First-principles data

* ordered Sr$_{0.5}$Ca$_{0.5}$La$_2$InN (I4/mmm, #139): LDA (VWN) (remark: doubtful: it includes the strain energy of another functional's geometry) enthalpy of mixing ΔH$_{mix}$ from the P4/mmm end members SrLa$_2$InN and CaLa$_2$InN 2.002 meV/atom